## Lu2Sc2N2O3 (space group Cm)
PBE0 results
remark: doubtful: it includes the strain energy of another functional's geometry
Lu4N2O3–Sc4N2O3 mixing energy (C2/m endmembers as reference): 17.31 meV per atom

## Lu3N2O3Sc (space group Cm, monoclinic)
LDA results
remark: doubtful: it includes the strain energy of another functional's geometry
Lu4N2O3–Sc4N2O3 mixing energy (C2/m endmembers as reference): 4.901 meV per atom